Computed values

Formula  Case  Functional  Remark  Mean reaction energy (from zero up to this coverage) [eV]
Ge(110), with one H on each top Ge atom, after adsorbing 17.7 O per nm²  reaction O(g) → O(surface), 1.36 nm² cell  r2SCAN+rVV10  this method missed its lab check on metals; a rebuilt layer, which a real surface needn't reach  -5.58